Calculated properties

| crystal | space group | method | remark | energy of mixing from BaPb2Te3 and BaSn2Te3 in the P-3m1 structure [meV/atom] |
|---|---|---|---|---|
| Ba₂Sn₃PbTe₆ | Cm | hybrid DFT (HSE06) | doubtful: it includes the strain energy of another functional's geometry | 0.608 |